First-principles data

HSE06 run on Si dangling bond (backed by three O) with added F near the interface of SiO2 on Si0.75Ge0.25(110) strained to Si, distance from interface 2 into the amorphous SiO2: 4.3 Å (remark: one site in one model; the site was built around H, so may be tight; a lower structure may be missing; not checked against measurements) finished: binding energy (positive if bound) relative to interstitial F 5.9 Å into the amorphous SiO2 (Fermi level at the VBM of Si0.75Ge0.25) = 3.76 eV, binding energy (positive if bound) relative to interstitial F 5.9 Å into the amorphous SiO2 (Fermi level at mid-gap of Si0.75Ge0.25) = 3.76 eV, binding energy (positive if bound) relative to interstitial F 5.9 Å into the amorphous SiO2 (Fermi level at the CBM of Si0.75Ge0.25) = 3.44 eV
HSE06 run on a Si dangling bond (backed by three O) with added F near the interface of SiO2 on Si(110), 4.3 Å into the amorphous SiO2 from interface 2 (remark: one site in one model; the site was built around H, so may be tight; a lower structure may be missing; not checked against measurements) finished: binding energy (positive if bound) relative to interstitial F 5.9 Å into the amorphous SiO2 (Fermi level at the VBM of Si) = 3.76 eV, binding energy (positive if bound) relative to interstitial F 5.9 Å into the amorphous SiO2 (Fermi level at mid-gap of Si) = 3.76 eV, binding energy (positive if bound) relative to interstitial F 5.9 Å into the amorphous SiO2 (Fermi level at the CBM of Si) = 3.48 eV
r²SCAN run on O vacancy with added F near the interface of orthorhombic Hf0.5Zr0.5O2(100) on amorphous SiO2, 0.3 Å beyond interface 1, inside orthorhombic Hf0.5Zr0.5O2 (remark: one site in one model; not checked against measurements) finished: binding energy (positive if bound) relative to interstitial F 5.9 Å into the amorphous SiO2 (Fermi level at the VBM of orthorhombic Hf0.5Zr0.5O2) = 1.62 eV, binding energy (positive if bound) relative to interstitial F 5.9 Å into the amorphous SiO2 (Fermi level at mid-gap of orthorhombic Hf0.5Zr0.5O2) = 3.06 eV, binding energy (positive if bound) relative to interstitial F 5.9 Å into the amorphous SiO2 (Fermi level at the CBM of orthorhombic Hf0.5Zr0.5O2) = -0.22 eV